Computed values

optB88-vdW//rev-vdW-DF2 predicts that the reaction Rh(C2H4)2(Cp)* → Rh(C2H4)2* + (Cp)* on Rh(100) (remark: the same calculation in rev-vdW-DF2 missed its lab check; an adsorbate's ring lies on the surface, and has nearly left its metal; the barrier may be too low, as DFT didn't follow the whole path) has an activation barrier from the adsorbed reactant of 0.12 eV.